Simulation summary

Fdd2 Sr3As4(110)/P4/nmm AcOCl(001) heterostructure | r2SCAN+rVV10 with HSE06 band edges | barrier height for holes going from Sr3As4 to AcOCl: 3.23 eV | barrier height for electrons going from AcOCl to Sr3As4: -1.33 eV
P4/mmm TiAl(001) on Cmce Ba2PdF6(100) | r2SCAN+rVV10 | shortest interatomic distance across the interface: 1.92 angstrom | interface dipole barrier: -0.41 eV
Cmcm ScGe2(010) deposited on C2/c VS4(11-1) | r2SCAN+rVV10 with HSE06 band edges (remark: this method failed a lab check: a barrier's change between two metals on one substrate) | Schottky barrier height for electrons: 0.80 eV | Schottky barrier height for holes: 0.76 eV
Fm-3m Ir2P(110) grown on F-43m BN(110) | r2SCAN+rVV10 (remark: this method failed a lab check: work of separation) | work of separation W_sep: 1.34 J/m²
P-3m1 BaMg2P2(0001)/F-43m CdSe(111)A heterostructure | r2SCAN+rVV10 with HSE06 band edges | barrier height for holes going from BaMg2P2 to CdSe: 0.54 eV | barrier height for electrons going from CdSe to BaMg2P2: 0.90 eV
P-6m2 NbN(10-12) on P3121 Te(10-10) | r2SCAN+rVV10 with HSE06 band edges (remark: this method failed a lab check: a barrier's change between two metals on one substrate) | Schottky barrier height for electrons: 0.10 eV | Schottky barrier height for holes: 0.31 eV
Sn(100)–Ti5Si3(10−10) (Mn5Si3 structure) interface | r2SCAN+rVV10 | work of separation W_sep: 1.93 J/m² | work of adhesion (capped at twice the metal surface energy): 1.19 J/m² | wetting angle: 0 ° | interlayer distance at the interface: 2.09 angstrom
Sc5Si3/Ge(110) interface | r2SCAN with HSE06 band edges | Schottky barrier height for electrons: 0.43 eV | Schottky barrier height for holes: 0.22 eV
Sb_Si at the TiN(001)/Si(001) interface, 0.67×10¹⁴ per cm² | r2SCAN (remark: a nearly equal site gives another shift; an idealized interface; this method failed its lab check) | change in n-type Schottky barrier height (doped − undoped): -0.10 eV
MoS2 on ZrNBr | r2SCAN+rVV10 with HSE06 band edges | barrier height for electrons going from ZrNBr to MoS2: 0.258 eV
Ccce AuSn4(001) deposited on P-3m1 La2O3(0001) | r2SCAN+rVV10 with HSE06 band edges (remark: this method failed a lab check: a barrier's change between two metals on one substrate) | Schottky barrier height for electrons: 2.39 eV | Schottky barrier height for holes: 2.88 eV
film of CdRu on ZrO2 | r2SCAN with HSE06 band edges (remark: a learned potential made the glass; doubtful) | Schottky barrier height for holes: 4.027 eV
P63/mmc Lu(0001) on 6H SiC(0001)B | r2SCAN+rVV10 with HSE06 band edges (remark: this method failed a lab check: a barrier's change between two metals on one substrate) | Schottky barrier height for electrons: 1.23 eV | Schottky barrier height for holes: 1.69 eV
YPt2/Ge(111) interface | r2SCAN with HSE06 band edges (remark: this method failed its lab check) | Schottky barrier height for electrons: 0.53 eV | Schottky barrier height for holes: 0.13 eV
F-43m TiCoSb(100)/P4/nmm SnO(001) heterostructure | r2SCAN+rVV10 with HSE06 band edges | barrier height for holes going from TiCoSb to SnO: -0.40 eV | barrier height for electrons going from SnO to TiCoSb: 0.76 eV
I41/amd Sn(110) grown on Pnma BaBr2(001) | r2SCAN+rVV10 (remark: this method failed a lab check: work of separation) | work of separation W_sep: 0.35 J/m²
Fm-3m ZrO2(111) on Fd-3m Ge(111) | r2SCAN+rVV10 with HSE06 band edges | barrier height for holes going from ZrO2 to Ge: -3.53 eV | barrier height for electrons going from Ge to ZrO2: 0.80 eV [experimental value: the interface of Ge with ZrO2: valence band offset = 3.22 eV (Ge's edge is the higher, film, ultrathin interfacial GeOx or Zr-O-Ge bonding, synchrotron photoemission), conduction band offset = 1.79 eV (ZrO2's edge is the higher, film, oxide grown by PLD, XPS)]
P63/mmc Nb2AlC(0001) grown on P4/nmm WO3(001) | r2SCAN+rVV10 | shortest interatomic distance across the interface: 1.98 angstrom | interface dipole barrier: -1.14 eV
Pmc21 AlInN2(100) [wurtzite (11-20)] on R-3m Ba3Nb2O8(0001) | r2SCAN+rVV10 | work of separation W_sep: 1.05 J/m² | shortest interatomic distance across the interface: 1.85 angstrom | interface dipole barrier: 4.02 eV
Ir(111)–SiO2(0001) (quartz structure) interface | r2SCAN+rVV10 (remark: this method failed a lab check: a work of adhesion's change between two substrates) | work of separation W_sep: 0.37 J/m² | work of adhesion (capped at twice the metal surface energy): 0.37 J/m² | wetting angle: 151 °
CrB/β-Ga2O3(010) interface | r2SCAN | interfacial energy σ: 2.53 J/m²
Pd(111)–Nb2O5(100) (B-type pentoxide structure) interface | r2SCAN+rVV10 with HSE06 band edges | Schottky barrier height for electrons: 0.70 eV
R-3m PtCoO2(01-12) grown on Pn-3m Cu2O(110) | r2SCAN+rVV10 | shortest interatomic distance across the interface: 1.85 angstrom | interface dipole barrier: 0.63 eV
P-62m TaN(10-11) grown on Pm-3m HoMg(100) | r2SCAN+rVV10 | work of separation W_sep: 2.96 J/m² | shortest interatomic distance across the interface: 2.36 angstrom | ΔΦ (TaN relative to HoMg): 1.03 eV